DFT results

r2SCAN gives cassiterite (SnO₂) ((100) plane strained biaxially by +1%) a wavenumber of the lowest-lying optical phonon at the Brillouin zone centre (negative if imaginary) of 125.8 1/cm.
PBEsol gives rhombohedral FrKCl₂ (R3̄m, rhombohedral) a compression modulus of 16 GPa.
GAM gives hexagonal ZrPd₂In (P6₃/mmc, hexagonal) a calculated VBM–CBM gap of 0.00 eV. Measurements on ZrPd2In (Heusler, Fm-3m) find a band gap of 0 eV (a metal, no gap).
PBEsol predicts that tetragonal AgCuTl₂S₄ (I4̄2m, tetragonal) has an elastic tensor component C44 of 26.41 GPa, a Poisson's ratio (Voigt–Reuss–Hill average) of 0.368, an aggregate compressional wave velocity VP of 3.690 km/s, a transverse sound velocity vt of the polycrystalline aggregate of 1.685 km/s and a θD from elastic constants of 198.0 K.
PBEsol gives Sc2InBN4 (Pm) (remark: doubtful) an average high-frequency dielectric constant of 7.859 and a zero-frequency electronic refractive index (directional average) of 2.803.
LDA predicts that orthorhombic Ru₄NiPdAl₄ (Amm2, orthorhombic) (uniaxially strained by -0.5% along [001]) has a calculated VBM–CBM gap of 0.00 eV.
HSE03 gives NbVAu2 (P4/mmm) (-1.5% biaxial strain in the (110) plane) (remark: without LO-TO splitting) an ω_max(Γ) of 208 1/cm.
PBEsol gives trigonal GaInAsN (P3m1, trigonal) (remark: without LO-TO splitting) an ω_max(Γ) of 580 1/cm.